First-principles data

1. reactant complex of the gas-phase protolysis Ta((CH3)3CN)(N(CH3)2)3 + (CH3)3CNH2 → Ta((CH3)3CNH)((CH3)3CN)(N(CH3)2)2 + HN(CH3)2, 2S+1 = 1: ωB97X-D3(BJ) Ta-N distance (bond that the reaction breaks) 2.03 Å, Ta-N Mayer bond order (bond that the reaction breaks) 1.03, H-N distance (bond that the reaction breaks) 1.02 Å, H-N Mayer bond order (bond that the reaction breaks) 0.94, Ta-N distance (bond that the reaction forms) 2.46 Å, Ta-N Mayer bond order (bond that the reaction forms) 0.29